DFT results

With r2SCAN meta-GGA, we obtain for Sc₂GaSi₂ (#127) a shear modulus of 64 GPa and a Young's modulus of 158 GPa.
With r2SCAN+U, we obtain for Mg4W3O12(O2) (C2/c) a shear modulus of 53 GPa and a Young's modulus of 138 GPa.
With r2SCAN meta-GGA, we obtain for Sc₂BO₂ (#166) a shear modulus of 87 GPa and a Young's modulus of 220 GPa.
Calculations on L10 TiGa with r2SCAN meta-GGA yield a shear modulus of 81 GPa and a Young's modulus of 201 GPa.
With r2SCAN meta-GGA, we obtain for ScTaRe₃Al (#186) a shear modulus of 107 GPa and a Young's modulus of 278 GPa.
With r2SCAN meta-GGA, we obtain for Ag7CrO12 (F-43m) a shear modulus of 42 GPa and a Young's modulus of 114 GPa.
With r2SCAN meta-GGA, we obtain for MgInF₅ (#15) a shear modulus of 42 GPa and a Young's modulus of 109 GPa.
With r2SCAN meta-GGA, we obtain for MgNb₃Ru₄ (#139) a shear modulus of 100 GPa and a Young's modulus of 261 GPa.
Calculations on ZnH(OH) (#62) with r2SCAN meta-GGA yield a shear modulus of 9 GPa and a Young's modulus of 26 GPa.
With r2SCAN+U, we obtain for LiCoP₂O₇ (#4) a shear modulus of 46 GPa and a Young's modulus of 113 GPa.
With r2SCAN meta-GGA, we obtain for NaCl-type lanthanum monotelluride a shear modulus of 23 GPa and a Young's modulus of 62 GPa.
Calculations on Ag₂CdSiTe₃Se (#8) with r2SCAN+rVV10 yield a shear modulus of 14 GPa and a Young's modulus of 38 GPa.